First-principles data

Q: What does B2GP-PLYP-D3(BJ)//ωB97X-D3(BJ) give for the gas-phase ion-pair formation e⁻ + Ru(allyl)2(CO) → Ru(allyl)(CO)⁺ + allyl⁻ + e⁻ (remark: not checked against measurements)?
A: The thermodynamic energy threshold E_thr at 0 K is 9.61 eV.

Task: estimate the B2GP-PLYP-D3(BJ)//ωB97X-D3(BJ) result for the gas-phase dissociative electron attachment e⁻ + ZrCl(OMe) → ZrCl⁻ + OCH3 (remark: not checked against measurements; a ground state's spin is unsure; spin-contaminated).
Answer: thermodynamic energy threshold E_thr at 0 K 4.32 eV

Q: What does ωB97M-V//ωB97X-D3(BJ) give for the gas-phase dissociative electron attachment e⁻ + TiCl3(NMe2) → TiCl2(NMe2) + Cl⁻ (remark: not checked against measurements)?
A: The thermodynamic energy threshold E_thr at 0 K is 0.35 eV.

Task: estimate the CCSD(T)//ωB97X-D3(BJ) result for the H⁻ + RhHCl⁺ (rearranged) ion-pair channel of gas-phase RhH2Cl under electron impact (remark: not checked against measurements; a species has a lower, rearranged form).
Answer: thermodynamic energy threshold E_thr at 0 K 10.16 eV

Task: estimate the ωB97M-V//ωB97X-D3(BJ) result for the gas-phase dissociative ionization e⁻ + InCpCl2 → InCl2⁺ + Cp + 2 e⁻ (remark: not checked against measurements).
Answer: thermodynamic energy threshold E_thr at 0 K 10.28 eV

Q: What does r2SCAN-D4//ωB97X-D3(BJ) give for the gas-phase dissociative ionization e⁻ + Hf(MeCp)(NMe2) → Hf(MeCp)⁺ + NMe2 + 2 e⁻ (remark: not checked against measurements; a ground state's spin is unsure)?
A: The thermodynamic energy threshold E_thr at 0 K is 9.53 eV.

Task: estimate the CCSD(T)//ωB97X-D3(BJ) result for the gas-phase dissociative electron attachment e⁻ + ZrCl3(OMe) → ZrCl2(OMe)⁻ + Cl (remark: not checked against measurements).
Answer: thermodynamic energy threshold E_thr at 0 K 3.97 eV

Task: estimate the r2SCAN-D4//ωB97X-D3(BJ) result for the gas-phase dissociative electron attachment e⁻ + AsH2(OtBu) → AsH(OtBu)⁻ + H (remark: not checked against measurements).
Answer: thermodynamic energy threshold E_thr at 0 K 1.85 eV

Task: estimate the B2GP-PLYP-D3(BJ)//ωB97X-D3(BJ) result for the gas-phase dissociative ionization e⁻ + PMe2(NEt2) → PMe2⁺ + NEt2 + 2 e⁻ (remark: not checked against measurements).
Answer: thermodynamic energy threshold E_thr at 0 K 10.81 eV

Task: estimate the ωB97M-V//ωB97X-D3(BJ) result for gas-phase dissociative attachment (e + Si3Cl8 → SiCl3⁻ + Si(SiCl3)Cl2) (parent molecule: octachlorotrisilane) (remark: not checked against measurements).
Answer: thermodynamic energy threshold E_thr at 0 K 0.22 eV

Task: estimate the ωB97M-V//ωB97X-D3(BJ) result for the gas-phase dissociative electron attachment e⁻ + Hf(OMe)3 → Hf(OMe)2 + OCH3⁻ (remark: not checked against measurements).
Answer: thermodynamic energy threshold E_thr at 0 K 3.25 eV

Q: What does PBE0-D3(BJ)//ωB97X-D3(BJ) give for the gas-phase dissociative electron attachment e⁻ + SiH2(NHtBu) → SiH(NHtBu) + H⁻ (remark: not checked against measurements)?
A: The thermodynamic energy threshold E_thr at 0 K is 1.62 eV.

Q: What does B2GP-PLYP-D3(BJ)//ωB97X-D3(BJ) give for the dissociative attachment process e + TaHF4 → H⁻ + TaF4 in the gas phase (remark: not checked against measurements)?
A: The thermodynamic energy threshold E_thr at 0 K is 2.36 eV.

Task: estimate the CCSD(T)//ωB97X-D3(BJ) result for gas-phase dissociative attachment (e + PH(OH) → OH⁻ + PH) (remark: not checked against measurements).
Answer: thermodynamic energy threshold E_thr at 0 K 1.96 eV

Q: What does ωB97M-V//ωB97X-D3(BJ) give for the gas-phase dissociative ionization e⁻ + CoCp(CO) → CoCp⁺ + CO + 2 e⁻ (remark: not checked against measurements; unsure, as CCSD(T) disagrees)?
A: The thermodynamic energy threshold E_thr at 0 K is 8.48 eV.

Q: What does r2SCAN-D4//ωB97X-D3(BJ) give for the gas-phase ion-pair formation e⁻ + SiMe3(dmae) → SiMe2(dmae)⁺ + CH3⁻ + e⁻ (dmae: 2-dimethylaminoethoxo) (remark: not checked against measurements)?
A: The thermodynamic energy threshold E_thr at 0 K is 7.69 eV.